At the r2SCAN level, a neutral antimony-site vacancy in Zr$_{6}$GeSb$_{2}$ in P31m (27-atom cell) shows an electronic density of states near the Fermi level (within about 0.4 eV) of 0.600 states/eV per atom.
At the r2SCAN-L level, mercury substituting for gold (next to 4 In and 4 Sb) in BiIn$_{3}$Au$_{3}$Sb$_{2}$ in P3m1 (1 in 12) shows an electronic density of states near the Fermi level (within about 0.4 eV) of 0.411 states/eV per atom.
According to LDA, a neutral Ge-on-Ti antisite in TiNi6Ge in P4/mmm (32-atom cell) has an electronic density of states near the Fermi level (within about 0.4 eV) of 0.662 states/eV per atom.
At the HSE06 level, MoP in P3m1 shows an electronic density of states near the Fermi level (within about 0.4 eV) of 0.319 states/eV per atom.
At the r2SCAN+SOC level, neutral antisite tin on the antimony sublattice (site 2 of 4) in SnIn$_{3}$Au$_{4}$Sb$_{4}$ in Cm (36-atom cell) shows an electronic density of states near the Fermi level (within about 0.4 eV) of 0.364 states/eV per atom.
According to r2SCAN+rVV10, nickel substituting for aluminum (14-fold site) in Al$_{8}$Mn$_{4}$Lu in C2/m (1 in 16) has an electronic density of states near the Fermi level (within about 0.4 eV) of 0.666 states/eV per atom.
At the r2SCAN level, Cd substituting for Al in Au7Al3 in P63mc (1 in 12) shows an electronic density of states near the Fermi level (within about 0.4 eV) of 0.267 states/eV per atom.
According to rMS-RPBEl, Mo$_{2}$V$_{3}$TiHf in C2/m has an electronic density of states near the Fermi level (within about 0.4 eV) of 1.325 states/eV per atom.
According to BEEF-vdW, Ir$_{4}$ZrHf$_{3}$Ca$_{2}$ in C222 has an electronic density of states near the Fermi level (within about 0.4 eV) of 0.628 states/eV per atom and a ΔE$_{mix}$ vs. I4/mmm CaHf$_{2}$Ir$_{2}$ and I4/mmm CaZr$_{2}$Ir$_{2}$ of 0.702 meV atom⁻¹.
According to r2SCAN+SOC, neutral antisite carbon on the silicon sublattice in AuV$_{4}$SiC$_{2}$ in P$\bar{6}$m2 (32-atom cell) has an electronic density of states near the Fermi level (within about 0.4 eV) of 0.647 states/eV per atom.
According to HSE06, rhenium substituting for antimony in famatinite-type Cu$_{3}$SbSe$_{4}$ (1 in 4) (remark: doubtful: the run may have ended in a false, metastable or unconverged electronic or spin state) has an electronic density of states near the Fermi level (within about 0.4 eV) of 0.147 states/eV per atom.
At the r2SCAN level, molybdenum substituting for titanium (5-fold site) in Ti$_{4}$N$_{3}$ in Cmmm (1 in 16) shows an electronic density of states near the Fermi level (within about 0.4 eV) of 0.482 states/eV per atom.
At the r2SCAN+D3(BJ) level, the neutral oxygen interstitial in Hf$_{5}$S$_{2}$Se$_{6}$Te$_{2}$ in P3m1 (45-atom cell) shows an electronic density of states near the Fermi level (within about 0.4 eV) of 0.169 states/eV per atom.
According to r2SCAN, Ga$_{2}$CuZr$_{6}$ in P$\bar{6}$2m has an electronic density of states near the Fermi level (within about 0.4 eV) of 1.048 states/eV per atom.
At the HSE06 level, manganese substituting for iron in Ni$_{5}$Pd$_{2}$Fe in Pbam (1 in 4) (remark: doubtful: the cell isn't fully relaxed) shows an electronic density of states near the Fermi level (within about 0.4 eV) of 0.291 states/eV per atom, a spin polarisation in the vicinity of the Fermi level of -34.87 %, a total magnetic moment per cell of 35.17 Bohr magnetons and a maximum local spin moment of 4.280 Bohr magnetons.
At the r2SCAN level, a neutral arsenic self-interstitial in Co$_{4}$La$_{2}$Ge$_{3}$As in P4mm (30-atom cell) shows an electronic density of states near the Fermi level (within about 0.4 eV) of 0.558 states/eV per atom, a spin polarisation in the vicinity of the Fermi level of -10.10 %, a total magnetic moment per cell of 10.12 Bohr magnetons and a maximum local spin moment of 1.058 Bohr magnetons.